Q: What does DFT (r2SCAN) give for AlHf7N8 (P3m1)?
A: The smallest principal plasma frequency ħω_p is 0.93 eV, the intermediate-to-maximum principal plasma frequency ratio is 1, the solar absorptance αs (flat surface) is 16 %, the visible light transmittance of a film 10 nm thick is 62 %, the plasmonic quality factor −ε1/ε2 at 800 nm is 8.36 and the optical reflectivity at a wavelength of 800 nm is 96 %.

Task: estimate the DFT (PBEsol) result for La2Nb12W3O37 (C2/m) (wavelength: 633, thickness: 10).
Answer: smallest principal plasma frequency ħω_p 0.90 eV, intermediate-to-maximum principal plasma frequency ratio 0.31, width of the transparency window above the lowest plasmon 0.00 eV, optical reflectivity at a wavelength of 633 nm 27 %, plasmonic quality factor −ε1/ε2 at 633 nm 0.23 and lightness L* 43

Q: What does DFT (r2SCAN) give for SrHf2N3 (P-3m1)?
A: The smallest principal plasma frequency ħω_p is 4.21 eV, the intermediate-to-maximum principal plasma frequency ratio is 1, the solar absorptance αs (flat surface) is 48 %, the visible light transmittance of a film 10 nm thick is 90 %, the plasmonic quality factor −ε1/ε2 at 633 nm is 0.14 and the optical reflectivity at a wavelength of 633 nm is 26 %.

Task: estimate the DFT (r2SCAN) result for tetragonal calcium yttrium oxide Ca4YO5 (#87).
Answer: smallest principal plasma frequency ħω_p 3.56 eV, intermediate-to-maximum principal plasma frequency ratio 0.92, solar absorptance αs (flat surface) 48 %, visible light transmittance of a film 10 nm thick 97 %, plasmonic quality factor −ε1/ε2 at 633 nm 0.70 and optical reflectivity at a wavelength of 633 nm 42 %

Q: What does DFT (r2SCAN) give for MgZr2N3 (C2/c)?
A: The smallest principal plasma frequency ħω_p is 4.32 eV, the intermediate-to-maximum principal plasma frequency ratio is 1, the solar absorptance αs (flat surface) is 50 %, the visible light transmittance of a film 200 nm thick is 7 %, the plasmonic quality factor −ε1/ε2 at 555 nm is 0.00 and the optical reflectivity at a wavelength of 555 nm is 9 %.

Q: What does r2SCAN+rVV10 give for trigonal rubidium silver oxide Rb4Ag3O2 (#150) (wavelength: 633, thickness: 10)?
A: The smallest principal plasma frequency ħω_p is 0.19 eV, the intermediate-to-maximum principal plasma frequency ratio is 0.98, the width of the transparency window above the lowest plasmon is 0.49 eV, the optical reflectivity at a wavelength of 633 nm is 59 %, the plasmonic quality factor −ε1/ε2 at 633 nm is 1.42 and the lightness L* is 77.

Task: estimate the DFT (r2SCAN) result for cubic ordered Rb0.5Na0.5Au2 (#216).
Answer: smallest principal plasma frequency ħω_p 4.99 eV, intermediate-to-maximum principal plasma frequency ratio 1, solar absorptance αs (flat surface) 36 %, visible light transmittance of a film 10 nm thick 63 %, plasmonic quality factor −ε1/ε2 at 633 nm 2.06 and optical reflectivity at a wavelength of 633 nm 78 %

Task: estimate the DFT (r2SCAN) result for monoclinic TaW2O7F2 (#5).
Answer: smallest principal plasma frequency ħω_p 3.23 eV, intermediate-to-maximum principal plasma frequency ratio 1, solar absorptance αs (flat surface) 61 %, visible light transmittance of a film 200 nm thick 39 %, plasmonic quality factor −ε1/ε2 at 555 nm 0.00 and optical reflectivity at a wavelength of 555 nm 6 %